Crystal  Space group  Functional  Formation energy [eV atom⁻¹]  experiment
BiLaO3  C2/m  r2SCAN+U  -2.6  -
TaLiN2  R-3m  r²SCAN  -1.2  -
Mo2Mg3F12  P-42_1m  r²SCAN  -3.2  -
PbBaS2  I4_1/amd  r2SCAN+rVV10  -1.5  -
Sm6Ge2RuS14  P21  r²SCAN  -1.7  -
Pt3Pr3Sb4  I-43d  r²SCAN  -1.1  -
VMgSiO4  P4_122  r2SCAN+U  -2.9  -
1T'-TaTe2  -  rev-vdW-DF2  -0.4  -
Ru6Dy2Ca3NaSi6  P4mm  r²SCAN  -0.8  -
TiCaO3  R-3c  r2SCAN+U  -3.4  TiCaO3 (perovskite, Pnma): formation enthalpy = -1660.8 kJ/mol (298 K)
Ba3Ga3Ge2TaO14  P321  r²SCAN  -2.6  -
Nb4FeGa  P4/mcc  r²SCAN  -0.1  -